Calculated properties

Compound; Space group; Case; Method; Remark; Result
Na2ScBiSe2S2; P2/m; +1.5% biaxial strain in the (001) plane; r2SCAN; -; "hole effective mass (harmonic mean over directions) 0.439 m_0; median of the optical transition energies 4.516 eV; energy difference ΔE with respect to the unstrained lattice 3.561 meV atom⁻¹; average in-plane normal stress (+ tensile, − compressive) 1.592 GPa"
Bi2O3; P-421c; +1% biaxial strain in the (001) plane; PBEsol; doubtful; hole effective mass (harmonic mean over directions) 2.177 m_0
CuAgAsO3; Pc; -; PBEsol; doubtful; hole effective mass (harmonic mean over directions) 2.979 m_0
CF4 phase II; -; -; HSE06+D3; doubtful; hole effective mass (harmonic mean over directions) 9.071 m_0